- HfFeRu2 in Fm-3m: r²SCAN total magnetic moment per atom 1.07 Bohr magnetons per atom